With DFT (PBEsol), we obtain for interstitial H at the Σ3 (112)[1-10] symmetric tilt grain boundary in NiAl with the CsCl structure (solute concentration at the boundary of 1 atom/0.80 nm²) (remark: not checked against measurements) an effect of solute on work of separation, per solute atom, Rice-Wang (positive = cohesion-enhancing, negative = embrittling), without solute rearrangement to other surface sites of -0.65 eV.

With RPBE on r2SCAN geometries, we obtain for Ru diffusing by the vacancy mechanism in WSi<sub>2</sub> in I4/mmm, no. 139 (W-site substitutional–vacancy pair, vacancy also on the W site) (remark: not checked against measurements; may not be converged with the cell's size) a binding energy of the solute–vacancy pair (positive values mean binding) of 0.23 eV.

With PBEsol (partly with r2SCAN force constants) + T-matrix and Boltzmann transport, we obtain for a Be-for-Al substitution (Be<sub>Al</sub>) in alpha-Al<sub>2</sub>O<sub>3</sub> in R-3c, no. 167 (orientationally averaged, 1×10²⁰ cm⁻³ defects in the -1 charge state, Be displaced from the lattice site on relaxation, without phonon–carrier scattering) (remark: the same calculation in r2SCAN missed its lab check on dopants that give free carriers; the defect's scattering is probably a little low) a lattice contribution to the thermal conductivity at 200 K of 56.0 W/m·K, a lattice contribution to the thermal conductivity at 400 K of 22.6 W/m·K and a lattice contribution to the thermal conductivity at 600 K of 14.8 W/m·K.

With HISS + transition-state theory with a kT/h prefactor, we obtain for a C dangling bond (three Si back bonds) near the interface of SiO<sub>2</sub> with the polar faces of 4H-SiC (0.8 Å into the 4H-SiC from interface 2, the C face, (000-1), of 4H-SiC against SiO2, total charge 0, reaction: C-H → bare C + H on a nearby anion) (remark: one path at one site in one model; the same calculation in HSE06 missed its lab check) a log10 of the ZPE-corrected forward rate constant in s⁻¹ at 125 °C of -22.4 and a log10 of the ZPE-corrected forward rate constant in s⁻¹ at 400 °C of -7.7.